Simulation summary

Formula; Case; Theory; Remark; Transition level above valence band of amorphous ZrO2 (+1/-1) [eV]
interstitial hydrogen near the interface between amorphous ZrO₂ and the underlying amorphous Al₂O₃; depth of 1.6 Å in amorphous ZrO₂ from interface 2, 1 O neighbor(s) in charge state +1, 2 Zr neighbor(s) in charge state -1; TASK; "one site in one model; its depth differs with its charge; the same calculation in HSE06 missed its lab check"; 3.02